Computed values

2H-carborundum, N substitutional on C, biaxial ε$_∥$ = +1.5% on (0001), doping level 1/18 | SevenNet-l3i5 (machine-learned potential) | ΔE$_{sub}$: -0.83 eV
CSi$_7$ (space group R3), P substitutional on Si (site 3 of 3), 1 in every 28 substituted | PBEsol | ΔE$_{sub}$: 0.22 eV
ordered InP$_{0.5}$As$_{0.5}$ (space group C222), S substitutional on As, +1% biaxial strain in the (110) plane (cubic {100}), 1 in 8 substituted | PBE+D3 (remark: doubtful) | ΔE$_{sub}$: -0.52 eV
Hf2SnSiO8 (space group I-4m2), B substituting for Si, 1 in 4 | PBEsol (remark: doubtful: it includes the strain energy of another functional's geometry) | ΔE$_{sub}$: 3.69 eV
Ge7Si9 (space group P3m1), P substituting for Si (site 4 of 9), 1 in 27 | LAK (remark: doubtful: it includes the strain energy of another functional's geometry) | ΔE$_{sub}$: 0.73 eV
InAgRbCsBr$_6$ (space group F$\bar{4}$3m), Mg substitutional on Ag, 1 in every 4 substituted | MACE-MPA-0 (machine-learned potential) | ΔE$_{sub}$: -2.66 eV
sphalerite-type cadmium(II) telluride, P substitutional on Te, 1 in every 16 substituted | PBEsol (remark: doubtful: it includes the strain energy of another functional's geometry) | ΔE$_{sub}$: 1.27 eV
Si$_4$GeC$_3$ (space group P$\bar{4}$3m), As substitutional on Ge, 1 in every 4 substituted | PBEsol (remark: doubtful: it includes the strain energy of another functional's geometry) | ΔE$_{sub}$: -1.37 eV
Ta$_2$PdN$_3$Br$_3$ (space group Cm), Te substitutional on Br (site 3 of 3), 1 in every 9 substituted | r2SCAN (remark: doubtful: it includes the strain energy of another functional's geometry) | ΔE$_{sub}$: 1.52 eV
ordered Mg$_{0.5}$Cd$_{0.25}$Zn$_{0.25}$O (space group Pmm2), B substitutional on Zn, 1 in every 4 substituted | r2SCAN | ΔE$_{sub}$: 0.96 eV
InGa5As3Sb3 (space group P3m1), S substituting for Sb (site 2 of 3), 1 in 9 | MACE-MPA-0 (machine-learned potential) | ΔE$_{sub}$: -0.43 eV
dinickel boride (Ni$_2$B) (space group I4/mcm), Zn substitutional on Ni, 1 in every 16 substituted | AM05 (remark: doubtful: it includes the strain energy of another functional's geometry) | ΔE$_{sub}$: 0.59 eV
RhCo3Si4 (space group R3), Ag substituting for Rh, under +1.6% of biaxial strain in the (0001) plane ({111} on the underlying cubic axes), 1 in 4 | PBE | ΔE$_{sub}$: 3.17 eV
Sn3SiGe4 (space group P-43m), B substituting for Sn, 1 in 12 | PET-OMat-S (machine-learned potential) | ΔE$_{sub}$: 0.98 eV
intermetallic Al$_2$Cu (space group P2/m), In substitutional on Al (next to 8 Al and 4 Cu), 1 in every 24 substituted | LAK (remark: doubtful: it includes the strain energy of another functional's geometry) | ΔE$_{sub}$: 1.21 eV
LaCoCuSi$_2$ (lanthanum cobalt copper silicide) (space group I$\bar{4}$m2), Ni substitutional on Co, 1 in every 5 substituted | LDA (remark: doubtful: it includes the strain energy of another functional's geometry) | ΔE$_{sub}$: -0.41 eV